Computed values

Formula	System	Functional	Remark	Dissociation energy at 0 K [eV]
NbF3(NCO)⁻ formation by gas-phase elimination of atomic F from NbF4(NCO)⁻	-	ωB97M-V//ωB97X-D3(BJ)	not checked against measurements; a ground state's spin is unsure; spin-contaminated	5.76
the gas-phase dissociation Mo(NCMe)2⁺ → Mo(NCMe)⁺ (rearranged) + MeCN	NCMe: acetonitrile	ωB97M-V//ωB97X-D3(BJ)	not checked against measurements	2.00
gas-phase dissociation Ru(allyl)Br(CO)⁻ → Ru(allyl)Br⁻ + CO	-	ωB97M-V//ωB97X-D3(BJ)	not checked against measurements; far from the other functionals	1.80
gas-phase dissociation InMe2(SiCl3)⁺ → InMe2 + SiCl3⁺	-	ωB97M-V//ωB97X-D3(BJ)	not checked against measurements	2.38
gas-phase dissociation WMe4⁻ → WMe3⁻ + CH3	-	ωB97M-V//ωB97X-D3(BJ)	not checked against measurements; spin-contaminated	2.90
gas-phase dissociation Zn(NHMe)⁺ → Zn + NHMe⁺ (rearranged)	-	ωB97M-V//ωB97X-D3(BJ)	not checked against measurements; a ground state's spin is unsure; the ion is at best metastable	-1.17
OH⁺ formation by elimination of neutral La(OH) from gas-phase La(OH)2⁺	-	ωB97M-V//ωB97X-D3(BJ)	not checked against measurements	13.24
gas-phase dissociation SiF2(NHMe)⁻ → SiF2⁻ + NHMe	-	ωB97M-V//ωB97X-D3(BJ)	not checked against measurements	3.72